Simulation summary

We ran r²SCAN on monoclinic In6Ag5 (space group C2/m, monoclinic) and found that its reflectance at 450 nm is 81 %, its reflectance at 550 nm is 81 %, its reflectance at 633 nm is 85 % and its reflectance at 650 nm is 85 %. When CsNaMg2Sb2 (space group P4mm) is calculated with HSE, the calculated direct gap Eg^dir is 1.50 eV, the calculated band gap including spin-orbit coupling is 1.21 eV and the calculated SOC-corrected minimum direct gap is 1.29 eV. We ran r²SCAN+U shifted to the HSE06 gap on orthorhombic MnNiLiO4 (space group Imma, orthorhombic) and found that its calculated absorption onset energy minus bandgap is 0.40 eV, its direct absorption onset at α = 10 μm⁻¹ is 2.51 eV, its direct absorption coefficient at 589 nm is 0.00 per μm and its limiting efficiency of a 0.5-micrometre-thick solar cell based on the direct absorption spectrum is 11.3 %. We ran r²SCAN on orthorhombic Zn3Ir2Ca3 (space group Cmcm, orthorhombic) and found that its unscreened Drude plasma frequency ħω_p is 3.00 eV, its lowest principal unscreened plasma frequency is 2.48 eV, its lowest plasmon energy is 10.99 eV, its plasmonic FOM (−Re ε/Im ε) at 633 nm is 0.20, its opaque-surface solar absorptance α_sol is 43 % and its daylight transmittance of a 10 nm film is 27 %. When tetragonal Ga8Ni4Ca (space group I4/mmm, tetragonal) is calculated with r²SCAN (remark: metallic, and in good metals electrons carry most of the heat), the bulk/shear modulus ratio is 1.80, the longitudinal wave velocity is 5.31 km s⁻¹, the transverse sound velocity is 3.00 km s⁻¹, the Debye velocity is 3.34 km s⁻¹, the T_Debye is 410 K and the lower limit of lattice thermal conductivity is 1.1 W/mK. When hexagonal manganese monogermanide (MnGe) (space group P6/mmm, hexagonal) is calculated with r²SCAN, the reflectance at 450 nm is 48 %, the reflectance at 550 nm is 51 %, the reflectance at 633 nm is 52 % and the reflectance at 650 nm is 52 %. We ran r²SCAN on tetragonal GaIn7Sr2 (space group P-4m2, tetragonal) and found that its density of electronic states at εF is 0.22 per eV per atom. When monoclinic HfMn2Te4 (space group C2/m, monoclinic) is calculated with r²SCAN+rVV10, the average net Bader charge per Mn atom is 0.96 e, the average net Bader charge per Hf atom is 1.79 e and the average net Bader charge per Te atom is -0.93 e. We ran r²SCAN on tetragonal Ga4Zn3MgY2 (space group P-4m2, tetragonal) and found that its PDOS(EF) of yttrium 4d orbitals per eV per atom of Y is 0.44, its PDOS(EF) of zinc 3d orbitals per eV per atom of Zn is 0.012, its PDOS(EF) of gallium 4s orbitals per eV per atom of Ga is 0.026 and its PDOS(EF) of gallium 4p orbitals per eV per atom of Ga is 0.25. We ran r²SCAN on tetragonal TlLi2PS4 (space group I-42m, tetragonal) and found that its electron band mass is 0.84 m_0. When SrAgAuZn2 (space group Imm2) is calculated with r²SCAN, the ε″ (interband, 3 eV) is 4.1 and the ε″ (interband, 5 eV) is 4.3. When monoclinic AgLi4Cl6 (space group Cc, monoclinic) is calculated with r²SCAN, the calculated direct gap Eg^dir is 0.75 eV.